Simulation summary

Sc$_2$Ru$_2$GeSi (Pmn2$_1$, No. 31) by PET-OMAD-S (machine-learned potential) → lowest optical phonon at the zone centre (negative if imaginary) 101.2 cm⁻¹
KLiCu$_2$Te$_2$ (P-3m1, No. 164) by PET-OMAD-S (machine-learned potential) → lowest optical phonon at the zone centre (negative if imaginary) 31.77 cm⁻¹
Al3SbAs2 (I-4m2) by PBEsol → lowest optical phonon at the zone centre (negative if imaginary) 67.94 cm⁻¹
KZnInH$_6$ (P-6m2, No. 187) by MACE-MPA-0 (machine-learned potential) → lowest optical phonon at the zone centre (negative if imaginary) -202.9 cm⁻¹
strontium tin ruthenium oxide Sr2SnRuO6 (I4/m) by SevenNet-l3i5 (machine-learned potential) → lowest optical phonon at the zone centre (negative if imaginary) -75.70 cm⁻¹
TaNb$_2$VO$_{10}$ (Amm2, No. 38) by PBE → lowest optical phonon at the zone centre (negative if imaginary) -143.0 cm⁻¹
TiMoAlC (P-3m1, No. 164), under biaxial strain of +3% in the (0001) plane, other dimensions fixed by PET-OMat-S (machine-learned potential) → lowest optical phonon at the zone centre (negative if imaginary) 83.35 cm⁻¹
GaAlAsSb (R3m, No. 160), (0001) in-plane biaxial strain of +0.8% by MACE-MPA-0 (machine-learned potential) → lowest optical phonon at the zone centre (negative if imaginary) 55.14 cm⁻¹
gamma′-Fe$_4$C by MACE-MPA-0 (machine-learned potential) → lowest optical phonon at the zone centre (negative if imaginary) 169.2 cm⁻¹
ordered Sn$_{0.125}$Si$_{0.875}$ (P-43m, No. 215), +1.5% strain along the [110] axis, no transverse cell relaxation by PBEsol → lowest optical phonon at the zone centre (negative if imaginary) 92.58 cm⁻¹
Au2SiP2 (Cmcm) by r²SCAN → lowest optical phonon at the zone centre (negative if imaginary) -106.4 cm⁻¹
ordered Zn$_{0.5}$Cd$_{0.5}$Te (P-4m2, No. 115) by PBE → lowest optical phonon at the zone centre (negative if imaginary) 44.28 cm⁻¹